- 4H-SiC, Si–Al complex (Si(C)–Al(Si)), 4H polytype, charge 0, spin 1/2, on the quasi-cubic site of C and the quasi-cubic site of Si, about C3v symmetry, nucleus: Si with 4 C at 1.87 to 1.92 Å, 4.73 Å from the atom with the most spin, mean of 3 alike: PBEsol on HSE06 geometries (remark: the isotropic part lacks core polarization) isotropic ²⁹Si hyperfine coupling a -10.8 MHz, axial ²⁹Si hyperfine coupling b (A∥ = a + 2b) -2.59 MHz